Calculated properties

r2SCAN+D3(BJ) gives Pt substituting for Sn in L12 Pd3Sn in Pm-3m (1 in 8) a calculated energy gap between occupied and unoccupied states of 0.000 eV.

PBEsol predicts that SiGe in Amm2 (under +1.5% of biaxial strain in the (10-10) plane) has a calculated energy gap between occupied and unoccupied states of 0.155 eV.